First-principles data

1. orthorhombic Si4Ta3V (space group Pmm2, no. 25), in the unit cell of HfTa3Si4: DFT-PBE DOS near EF (about ±0.2 eV) 0.463 states/eV per atom
2. bcc aluminum: DFT-PBE DOS near EF (about ±0.2 eV) 0.422 states/eV per atom, ⟨vF⟩ 16.10 10⁵ m/s
3. tetragonal C2TaTi (space group P4/mmm, no. 123): DFT-PBE DOS near EF (about ±0.2 eV) 0.301 states/eV per atom, ⟨vF⟩ 6.730 10⁵ m/s
4. orthorhombic BrPWZr (space group Pmm2, no. 25): DFT-PBE DOS near EF (about ±0.2 eV) 0.326 states/eV per atom, ⟨vF⟩ 4.924 10⁵ m/s
5. monoclinic NbNi2Zr (space group Pm, no. 6), ε_[010] = -3.6%, uniaxial: SCAN DOS near EF (about ±0.2 eV) 0.956 states/eV per atom, ⟨vF⟩ 2.504 10⁵ m/s
6. trigonal C3NbTa2 (space group P-3m1, no. 164): rSCAN DOS near EF (about ±0.2 eV) 0.314 states/eV per atom
7. WPt3 (space group I4/mmm), -0.75% biaxial strain in the (001) plane: PW91 DOS near EF (about ±0.2 eV) 0.686 states/eV per atom, ⟨vF⟩ 4.381 10⁵ m/s
8. trigonal CGe2Si3 (space group P3m1, no. 156): DFT-PBE DOS near EF (about ±0.2 eV) 0.126 states/eV per atom